{"formula": "Cs3AgPo", "sg": "P63/m", "xc": "r²SCAN+rVV10", "average partial charge on cesium by Bader partitioning [e]": 0.68, "average partial charge on silver by Bader partitioning [e]": -0.62, "average partial charge on polonium by Bader partitioning [e]": -1.43}
{"formula": "tetragonal Cs3PaF8", "sg": "#139", "xc": "DFT (r2SCAN)", "energy above the ground-state hull [meV atom⁻¹]": 0.0, "cohesive energy per atom [eV/atom]": 4.93, "density ρ [g/cm^3]": 4.86, "ΔHf (incl. SOC) [eV/atom]": -3.647}
{"formula": "monoclinic CrTiO4", "sg": "#14", "xc": "r²SCAN+U", "modulus of rigidity [GPa]": 116, "E [GPa]": 299, "negative ratio of transverse to axial strain": 0.29, "density ρ [g/cm^3]": 4.55, "modulus of hydrostatic compression [GPa]": 241, "universal anisotropy index A^U": 1.5}
{"formula": "AcInIO6", "sg": "P312", "xc": "DFT (r2SCAN)", "formation energy per atom [eV/atom]": -1.7}
{"formula": "Sr5Mo2N7", "sg": "P-1", "xc": "r²SCAN + SOC", "valence-band spin splitting Δv [meV]": 0.00, "valence-band spin-splitting constant [eV Å]": 0.00, "spin splitting of the conduction band [meV]": 0.00, "CB spin-splitting coefficient α [eV Å]": 0.00}
{"formula": "rhombohedral PbFeO3", "sg": "#148", "xc": "r²SCAN+U", "calculated band gap with SOC [eV]": 0.00}
{"formula": "monoclinic C2H4N12", "sg": "#14", "xc": "hybrid DFT (HSE06)", "calculated minimum vertical gap between the valence and conduction bands [eV]": 3.15, "calculated band gap with SOC [eV]": 3.15}
{"formula": "triclinic C3H10CuO8", "sg": "#2", "xc": "r²SCAN+rVV10", "bandgap pressure coefficient αP [meV/GPa]": -48.0, "calculated V(dE_g/dV) [eV]": 1.25, "calculated dE_g^dir/d ln V [eV]": 1.18, "logarithmic derivative of the magnetic moment with respect to volume": 0.05, "modulus of hydrostatic compression [GPa]": 25.9}
{"formula": "orthorhombic Ba2In3Sn", "sg": "#25", "case": "119Sn Mössbauer spectrum", "xc": "DFT (r2SCAN)", "Sn IS vs. CaSnO3 or SnO2 [mm/s]": 1.93, "tin quadrupole splitting Δ [mm/s]": 0.83, "main component Vzz of the EFG tensor at Sn [×10²¹ V/m²]": -9.88, "asymmetry parameter η of the Sn EFG tensor": 0.33}
{"formula": "trigonal BaBiIO6", "sg": "#149", "xc": "DFT (r2SCAN)", "energy spacing of the two uppermost valence bands [eV]": 0.70}
{"formula": "C2O2N2Br2", "sg": "P212121", "xc": "r²SCAN+rVV10", "occupation n_2p per C atom": 2.4, "VBM-referenced center of mass of the occupied C 2p partial DOS [eV]": -5.84, "occupation n_2p per O atom": 4.2, "VBM-referenced center of mass of the occupied O 2p partial DOS [eV]": -4.66, "occupation n_2p per N atom": 2.8, "VBM-referenced center of mass of the occupied N 2p partial DOS [eV]": -5.66}
{"formula": "tetragonal Ti5Re4Ga", "sg": "#123", "xc": "DFT (r2SCAN)", "color coordinate L*": 77, "a*": 0.00, "b* (CIELAB color)": 0.00, "CIELAB chroma": 0.00}
{"formula": "rhombohedral CaLa2Sc", "sg": "#166", "xc": "DFT (r2SCAN)", "shortest La–Sc distance [Å]": 3.42, "minimum Ca–Ca interatomic distance [Å]": 3.66}
{"formula": "hexagonal Nd3Ni13B2", "sg": "#191", "xc": "DFT (r2SCAN)", "incompressibility [GPa]": 160}
{"formula": "Na2Li3IrO6", "sg": "C2/m", "xc": "DFT (r2SCAN)", "shortest Ir–O distance [Å]": 1.90, "shortest Li–O distance [Å]": 2.01, "shortest Na–O distance [Å]": 2.28}
{"formula": "monoclinic RbKTl2Br4", "sg": "#10", "xc": "r²SCAN+rVV10 shifted to the HSE06 gap", "direct-transition absorption onset at α = 1 × 10⁴ cm⁻¹ [eV]": 4.31, "calculated absorption onset relative to the band gap [eV]": 0.23, "direct-transition absorption onset at α = 10 × 10⁴ cm⁻¹ [eV]": 4.93, "589 nm absorption coefficient due to k-conserving transitions [per μm]": 0.00, "ideal solar cell efficiency for a 0.5 μm thick absorber with direct absorption only [%]": 0.0}